Task: estimate the r²SCAN result for Al (Fm-3m) (-0.5% biaxial strain in the (110) plane) (remark: doubtful: the k-mesh, or the interpolation on it, may be too coarse).
Answer: ΔE vs. the undeformed cell 0.271 meV/atom and mean in-plane normal stress in the tension-positive convention -0.669 GPa

Task: estimate the PET-OMAD-S (machine-learned potential) result for matlockite-type PbFI (remark: without LO-TO splitting).
Answer: maximum zone-center phonon frequency (no LO-TO splitting) 253 cm-1

Task: estimate the PET-OMAD-S (machine-learned potential) result for CaLa (P4/mmm).
Answer: volume per atom 38 A^3/atom

Task: estimate the PBEsol result for TiTaCu₂ (P-6m2).
Answer: bulk modulus 151 GPa